Simulation summary

r²SCAN run on threefold-coordinated Si with two C and one O neighbours near the SiO2/3C-SiC(001) interface, 0.8 Å into the 3C-SiC from interface 1 (remark: one site in one model; the same calculation in HSE06 failed its lab check) finished: effective correlation energy U (charge 0) = 1.00 eV